PBE+D3(BJ) run on Pb2SnBr2I4 (P3m1), neutral I vacancy (site 2 of 4), 36-atom cell, from the pure elements finished: defect formation energy = 2.70 eV
PBE+D3(BJ) run on BiSb₃Te₆ (Cm), neutral Te vacancy defect (site 3 of 6), 30-atom supercell, referenced to the pure elements finished: defect formation energy = 1.87 eV
PET-MAD-S 1.6 (machine-learned potential) run on HfZr₂CN₂ (P3m1), neutral Zr vacancy defect (next to 6 N), 24-atom supercell, referenced to the pure elements finished: defect formation energy = 3.31 eV
LDA run on In2Ga3N5 (R3m), neutral N vacancy (site 5 of 5), 30-atom cell, from the pure elements (remark: doubtful: it includes the strain energy of another functional's geometry) finished: defect formation energy = 3.75 eV
PET-OMat-S (machine-learned potential) run on ordered In₀.₅Al₀.₅As₀.₅Sb₀.₅ (P3m1), neutral Sb on the As site (next to 4 In), 36-atom supercell, referenced to the pure elements finished: defect formation energy = 0.38 eV
LDA run on cadmium thiochromite thiospinel, neutral Cr on the Cd site, 28-atom supercell, referenced to the pure elements (remark: doubtful: it includes the strain energy of another functional's geometry) finished: defect formation energy = 1.58 eV
PBEsol run on Sr₂H₃I (P3̄m1), neutral H vacancy defect (12-fold site), 24-atom supercell, referenced to the pure elements (remark: doubtful: it includes the strain energy of another functional's geometry) finished: defect formation energy = 0.98 eV
MACE-MPA-0 (machine-learned potential) run on HfZrTi2O8 (P2), neutral O vacancy (site 2 of 4), 24-atom cell, from the pure elements finished: defect formation energy = 5.32 eV
PBE run on WSiC₂ (P6₃mc), neutral Si on the C site (next to 1 Si and 3 W), 32-atom supercell, referenced to the pure elements (remark: doubtful: it includes the strain energy of another functional's geometry) finished: defect formation energy = 1.46 eV
PBEsol run on CuAu-ordered InAlAs2 (P-4m2), neutral Al-on-In antisite, 32-atom cell, from the pure elements finished: defect formation energy = -0.47 eV
PBEsol run on W₂MoGeSi₅ (Fmm2), neutral Ge on the W site, 27-atom supercell, referenced to the pure elements (remark: doubtful: it includes the strain energy of another functional's geometry) finished: defect formation energy = 5.04 eV
PBE run on tavorite LiHFePO₅, neutral O vacancy defect (site 1 of 5), 36-atom supercell, referenced to the pure elements (remark: not the ground state) finished: defect formation energy = 3.92 eV
r²SCAN+SOC run on HfZr₃CN₃ (Pmmm), neutral N on the C site, 32-atom supercell, referenced to the pure elements (remark: doubtful: it includes the strain energy of another functional's geometry) finished: defect formation energy = -1.46 eV
r2SCAN run on La5Sn3 (P63/mcm), neutral La vacancy (15-fold site), 32-atom cell, La-rich finished: defect formation energy = 2.47 eV
PBEsol run on Cr3Si-type Mo₃Al, neutral Al on the Mo site, 32-site supercell, μ_Mo at the Mo-rich limit finished: defect formation energy = 1.90 eV
PBEsol run on In₂Ga₄P₃Sb₃ (Pmm2), neutral Sb on the In site, 24-atom supercell, referenced to the pure elements finished: defect formation energy = 1.45 eV
PBE run on TaSiCSn (Pmm2), neutral Sn vacancy defect, 32-atom supercell, referenced to the pure elements finished: defect formation energy = -0.02 eV
PBEsol run on CeLaSb₂Te₂ (P4mm), neutral La on the Ce site, 24-atom supercell, referenced to the pure elements finished: defect formation energy = -0.48 eV
PBEsol run on ScAl₂N₃ (Immm), neutral H in an interstitial position, 30-atom supercell, referenced to the pure elements finished: defect formation energy = 2.28 eV
PET-OMat-S (machine-learned potential) run on beta-trisilicon tetranitride (P6₃/m), neutral N vacancy defect (site 2 of 2), 28-site supercell, μ_Si at the Si-rich limit finished: defect formation energy = 2.69 eV
r²SCAN+D3(BJ) run on ordered W₀.₇₅Mo₀.₂₅S₀.₂₅Se₁.₇₅ (P3m1), neutral W vacancy defect (site 2 of 3), 36-atom supercell, referenced to the pure elements finished: defect formation energy = 5.12 eV
SevenNet-l3i5 (machine-learned potential) run on wurtzite magnesium telluride, neutral Mg vacancy defect, 36-site supercell, μ_Te at the Te-rich limit finished: defect formation energy = 0.48 eV
PBEsol run on AlVC₂ (R3m), neutral H in an interstitial position, 28-atom supercell, referenced to the pure elements finished: defect formation energy = 0.15 eV
r2SCAN run on CaMgH₄ (P2₁/m), neutral Ca vacancy defect, 24-atom supercell, referenced to the pure elements (remark: doubtful: it includes the strain energy of another functional's geometry) finished: defect formation energy = 3.77 eV